Computed values

Be1 Te2 Zn1 (I-42d)
functional: DFT-r2SCAN
electronic permittivity by r2SCAN: 7.38

ordered Cd0.5Zn0.5GeP2 (I-4)
functional: DFT-r2SCAN
electronic permittivity by r2SCAN: 10.80

ullmannite-type IrSbSe (P213)
functional: DFT-r2SCAN
electronic permittivity by r2SCAN: 15.90

orthoenstatite-type magnesium metagermanate
functional: DFT-r2SCAN
electronic permittivity by r2SCAN: 3.09

Ge1 In2 Se2 (P-3m1)
functional: DFT-r2SCAN
electronic permittivity by r2SCAN: 8.51

cesium trivanadate (CsV3O8) (P21/m)
functional: DFT-r2SCAN
electronic permittivity by r2SCAN: 4.13

O8 Sn1 Zr3 (P-43m)
functional: DFT-r2SCAN
electronic permittivity by r2SCAN: 5.00

lithium gallium selenide (LiGaSe2) (I-42d)
functional: DFT-r2SCAN
electronic permittivity by r2SCAN: 5.35

Ca1 Ge1 Sr1 (Pnma)
functional: DFT-r2SCAN
electronic permittivity by r2SCAN: 12.40

Ba5 O2 Sb2 (Cc)
functional: DFT-r2SCAN
electronic permittivity by r2SCAN: 6.78

Mg1 O5 Sn2 (Cmcm)
functional: DFT-r2SCAN
electronic permittivity by r2SCAN: 3.52

As1 In1 O3 (Pnma)
functional: DFT-r2SCAN
electronic permittivity by r2SCAN: 4.68